Computed values

With DFT-PBE, we obtain for a neutral missing Se atom (site 2 of 3) in a sheet of ordered Al0.625Ga0.375Te0.5Se0.5 (periodic cell with 32 atoms) (remark: doubtful) an ionization energy of 5.07 eV.